DFT results

Formula, Symmetry, Case, Method, Remark, Result
CuAu-ordered Ga0.5Al0.5As, -, "Pd_Ga defect, ordered alloy", DFT (r2SCAN), this charge state isn't settled, Bader charge of the Pd atom in charge state +1 -0.04 e; Bader charge of the Pd atom in charge state 0 -0.08 e; Bader charge of the Pd atom in charge state -1 -0.08 e
alpha-gallium oxide, R-3c, Pd_i defect, DFT (r2SCAN), -, Bader charge of the Pd atom in charge state +4 1.45 e; Bader charge of the Pd atom in charge state +3 1.12 e; Bader charge of the Pd atom in charge state +2 0.87 e; Bader charge of the Pd atom in charge state +1 0.48 e; Bader charge of the Pd atom in charge state 0 0.03 e
cristobalite-like germanium diselenide, I-42d, Pd_Ge defect, r2SCAN+rVV10, this charge state isn't settled, Bader charge of the Pd atom in charge state +1 0.25 e; Bader charge of the Pd atom in charge state 0 0.24 e
α-PdCl2(110), -, "top Pd atom (originally bonded to 4 Cl) carrying 1 I (the surface has 1 Cl fewer), periodic surface cell, 1.55 nm² in area", r2SCAN+rVV10, -, QTAIM charge of the Pd atom 0.55 e; outward relaxation of the Pd atom 0.10 Å; bond length from the Pd atom to its nearest bonded surface atom 2.31 Å; number of surface bonds retained by the Pd atom 3